Computed values

According to DFT (r2SCAN), Co7Pd2 [P-31m] has a volumetric mass density of 9.712 g/cm^3, an average nearest-neighbor distance of 2.472 Å, an a of 4.450 Å, a c-axis lattice parameter of 6.234 Å and an average Co-site bond length (12 nearest neighbors) of 2.553 Å.
At the r2SCAN+D3(BJ) level, C2H10BN [P21/c] shows a mean atomic volume of 8.1 Å3/atom.
At the DFT-PBEsol level, KScC2O6 [R-3] shows a conduction-band effective mass of 1.18 m0.
At the EV93 level, Pt2Al3 [P-3m1] (+1% uniaxial strain along [11-20]) shows a density of states N(E) averaged over approximately EF ± 0.2 eV of 0.175 states/eV per atom.
At the hybrid DFT (HSE06) level, MoPtCo [Cmmm] shows a calculated band-gap energy of 0.00 eV.
According to optB88-vdW, 1T-TaS2 has an E_f of -1.33 eV per atom. In the lab, TaS2 (hexagonal) shows a formation enthalpy of -354 kJ/mol (298 K).
At the DFT (r2SCAN) level, SrCuAs [P4/nmm] shows a mean atomic volume of 22.0 Å3/atom.
According to DFT-PBEsol, Si5GeC4 [Imm2] (+2% uniaxial strain along [100]) has a mean atomic volume of 11.9 Å3/atom.
According to hybrid DFT (HSE06), PbTiGe2O7 [C2] (on the lattice of CaTiGe2O7) has a calculated band-gap energy of 3.61 eV.
According to HSE06+D3(BJ), TiSOCl6 [P-1] has a calculated band-gap energy of 3.70 eV.
According to DFT (r2SCAN), Ti3MoAl2 [Cmmm] has a volumetric mass density of 5.092 g/cm^3, an average nearest-neighbor distance of 2.699 Å, an a of 4.391 Å, a lattice parameter b of 13.03 Å, a c-axis lattice parameter of 3.345 Å and an average Al-site bond length (14 nearest neighbors) of 2.944 Å.
At the r2SCAN+rVV10 level, RhSeBr [P3m1] shows an E_f of -0.66 eV per atom.